First-principles data

Formula	Space group	Method	Result
Ba2PrRuO6	C2/m, monoclinic	r2SCAN	electron density of states mass 1.6 m_e; effective density of conduction states at 300 K 5e+19 per cm³; distance to the next conduction band of its spin 0.43 eV; hole mass 3.8 m_e; hole density of states mass 4.8 m_e; effective density of valence states at 300 K 2.7e+20 per cm³
SrAgSBr	R-3m	r2SCAN+rVV10	electron density of states mass 0.42 m_e; effective density of conduction states at 300 K 6.9e+18 per cm³; distance to the next conduction band 0.91 eV; hole mass 2.7 m_e; hole density of states mass 4.3 m_e; effective density of valence states at 300 K 2.2e+20 per cm³
Ba5Y8Mn4O21	I4/m, tetragonal	r2SCAN+U	electron density of states mass 4.5 m_e; effective density of conduction states at 300 K 2.4e+20 per cm³; distance to the next conduction band of its spin 0.24 eV; hole mass 35 m_e; hole density of states mass 17 m_e; effective density of valence states at 300 K 1.8e+21 per cm³
MnPd3O6	Cmmm, orthorhombic	r2SCAN+U	electron density of states mass 1.5 m_e; effective density of conduction states at 300 K 4.6e+19 per cm³; distance to the next conduction band of its spin 0.11 eV; hole mass 2.4 m_e; hole density of states mass 4.1 m_e; effective density of valence states at 300 K 2.1e+20 per cm³
wurtz-stannite AgCd2GaSe4	Pmn21, orthorhombic	r2SCAN+rVV10	electron density of states mass 0.10 m_e; effective density of conduction states at 300 K 8.2e+17 per cm³; distance to the next conduction band 1.35 eV; hole mass 0.81 m_e; hole density of states mass 1.1 m_e; effective density of valence states at 300 K 2.9e+19 per cm³
C12H24MnN10O8	P-1	r2SCAN+rVV10	electron density of states mass 4.4 m_e; effective density of conduction states at 300 K 2.3e+20 per cm³; distance to the next conduction band of its spin 0.22 eV; distance to the conduction bottom of the other spin 0.05 eV; hole density of states mass 15 m_e; effective density of valence states at 300 K 1.5e+21 per cm³
Rb2SnAsH	P21/m, monoclinic	r2SCAN+rVV10	electron density of states mass 0.50 m_e; effective density of conduction states at 300 K 8.8e+18 per cm³; distance to the next conduction band 0.30 eV; hole mass 0.64 m_e; hole density of states mass 0.83 m_e; effective density of valence states at 300 K 1.9e+19 per cm³
Na4ZnTeO6	C2	r2SCAN	electron density of states mass 0.41 m_e; effective density of conduction states at 300 K 6.5e+18 per cm³; distance to the next conduction band 3.84 eV; hole mass 11 m_e; hole density of states mass 19 m_e; effective density of valence states at 300 K 2e+21 per cm³